{"formula": "MgAg2Zn", "sg": "Fm-3m", "case": "r2SCAN structure", "xc": "HSE06 + Boltzmann transport with a constant mean free path", "remark": "the same calculation in r2SCAN missed its lab check", "ordinary weak-field Hall coefficient at 295 K (negative if electron-like) [×10⁻¹⁰ m³/C]": 0.556}